Simulation summary

| Crystal | Symmetry | Case | Functional | Energy of Cr³⁺'s ⁴T2 band [eV] | Energy of Cr³⁺'s ⁴T1(F) band [eV] |
|---|---|---|---|---|---|
| In2TiO5 | Pnma | ion: Cr3+, site: In | NEVPT2 | 1.85 | 2.89 |
| ScAlTeO6 | P312, #149 | - | NEVPT2 | 1.53 | 2.43 |
| Ra2ScGaO5 | Cmcm, #63 | - | NEVPT2 | 1.64 | 2.64 |
| InTiAsO6 | P-31c, #163 | - | NEVPT2 | 1.43 | 2.30 |